{"compound": "Ga2 O6 Si1 Zn1", "space_group": "P4/mmm, No. 123", "system": "in the ZnIn₂SiO₆ lattice", "method": "PBEsol", "mean nearest-neighbour distance [angstrom]": 1.931, "mean bond length between the Ga site and its 12 nearest neighbours [angstrom]": 2.637}
{"compound": "CsKH2F4", "space_group": "I422", "system": "+2.4% biaxial strain in the (001) plane, other dimensions held", "method": "PBEsol", "mean nearest-neighbour distance [angstrom]": 1.611, "distance from cesium to the closest atom in its first coordination shell [angstrom]": 2.990, "distance from cesium to the furthest atom in its first coordination sphere [angstrom]": 2.990}
{"compound": "Ag3 Ni1", "space_group": "Pnnm, No. 58", "system": "in the PdAg₃ lattice", "method": "PBE", "mean nearest-neighbour distance [angstrom]": 2.792, "mean bond length between the Ni site and its 12 nearest neighbours [angstrom]": 2.878}
{"compound": "VCl₃ (vanadium(III) chloride)", "system": "2D sheet, in the CrCl₃ lattice", "method": "PBE", "mean nearest-neighbour distance [angstrom]": 2.379, "vertical distance between the top and bottom atoms [angstrom]": 2.734, "mean bond length between the V site and its 6 nearest neighbours [angstrom]": 2.379}
{"compound": "S1 Se1 Sn1", "system": "2D sheet, in the WSSe lattice", "method": "PBE", "mean nearest-neighbour distance [angstrom]": 2.633, "vertical distance between the top and bottom atoms [angstrom]": 3.837, "mean bond length between the Sn site and its 6 nearest neighbours [angstrom]": 2.689}
{"compound": "CsLiCrO₄ (cesium lithium chromate)", "space_group": "F-43m, No. 216", "system": "+3% equibiaxial strain in (111), other strain components zero", "method": "PBE", "mean nearest-neighbour distance [angstrom]": 1.957, "distance from oxygen to the closest atom in its first coordination shell [angstrom]": 1.653, "distance from oxygen to the furthest atom in its first coordination sphere [angstrom]": 1.661}
{"compound": "L10 VIr", "space_group": "P4/mmm", "system": "+1.5% biaxial strain in the (001) plane, other dimensions held", "method": "PBEsol", "mean nearest-neighbour distance [angstrom]": 2.672, "distance from vanadium to the closest atom in its first coordination shell [angstrom]": 2.672, "distance from vanadium to the furthest atom in its first coordination sphere [angstrom]": 2.762}
{"compound": "monoclinic HfO2", "space_group": "P21/c", "system": "+2.4% biaxial strain in the (001) plane, other dimensions held", "method": "r²SCAN", "mean nearest-neighbour distance [angstrom]": 2.098, "distance from hafnium to the closest atom in its first coordination shell [angstrom]": 2.066, "distance from hafnium to the furthest atom in its first coordination sphere [angstrom]": 2.305}
{"compound": "LiAg3Cl4", "space_group": "C2/m", "system": "on the lattice of LiAg3Br4", "method": "PBE", "mean nearest-neighbour distance [angstrom]": 2.854, "mean bond length between the Cl site and its 6 nearest neighbours [angstrom]": 2.894}
{"compound": "Al1 In1 Mn1 Ni1", "space_group": "P4/mmm, No. 123", "system": "+3% equibiaxial strain in (001), other strain components zero", "method": "PBE", "mean nearest-neighbour distance [angstrom]": 2.665, "distance from manganese to the closest atom in its first coordination shell [angstrom]": 2.683, "distance from manganese to the furthest atom in its first coordination sphere [angstrom]": 3.053}
{"compound": "Ti4VCN4", "space_group": "R3m", "system": "+1.5% biaxial strain in the (0001) plane, other dimensions held", "method": "PBE", "mean nearest-neighbour distance [angstrom]": 2.131, "distance from nitrogen to the closest atom in its first coordination shell [angstrom]": 2.110, "distance from nitrogen to the furthest atom in its first coordination sphere [angstrom]": 2.171}
{"compound": "Sb₂S₃ (antimony trisulfide)", "system": "2D sheet, +1% in-plane biaxial strain", "method": "PBEsol", "mean nearest-neighbour distance [angstrom]": 2.704, "vertical distance between the top and bottom atoms [angstrom]": 6.394, "distance from antimony to the closest atom in its first coordination shell [angstrom]": 2.662, "distance from antimony to the furthest atom in its first coordination sphere [angstrom]": 2.871}
{"compound": "Ge2 O6 Si1 Zr1", "space_group": "Pmm2, No. 25", "system": "in the Ge₂ZrTiO₆ lattice", "method": "r²SCAN", "mean nearest-neighbour distance [angstrom]": 1.854, "mean bond length between the Si site and its 5 nearest neighbours [angstrom]": 1.812}
{"compound": "Ge3 Pb1", "space_group": "P3m1, No. 156", "system": "in the SnGe₃ lattice", "method": "LDA", "mean nearest-neighbour distance [angstrom]": 2.489, "mean bond length between the Pb site and its 4 nearest neighbours [angstrom]": 2.608}
{"compound": "Nb1 O10 Ta1 V2", "space_group": "P4, No. 75", "system": "shear strain of +2.25% between the [100] and [001] directions", "method": "PBEsol", "mean nearest-neighbour distance [angstrom]": 1.738, "distance from tantalum to the closest atom in its first coordination shell [angstrom]": 1.834, "distance from tantalum to the furthest atom in its first coordination sphere [angstrom]": 2.169}
{"compound": "Cd1 Sn1 Te2", "space_group": "Cmmm, No. 65", "system": "shear strain of +3% between the [010] and [001] directions", "method": "PBE", "mean nearest-neighbour distance [angstrom]": 3.082, "distance from cadmium to the closest atom in its first coordination shell [angstrom]": 3.039, "distance from cadmium to the furthest atom in its first coordination sphere [angstrom]": 3.125}